Computed values

HSE12s predicts that Ag4Hg2SiGeSe4Te4 [C2] (remark: doubtful: it includes the strain energy of another functional's geometry) has an energy of mixing from Ag2HgGeSe2Te2 and Ag2HgSiSe2Te2 in the C2 structure of 0.633 meV/atom.